Simulation summary

Q: What does r²SCAN+rVV10 give for Sn8Al11Cd8As27 (I-4m2)?
A: The total magnetic moment per atom is 0.0 μB per atom.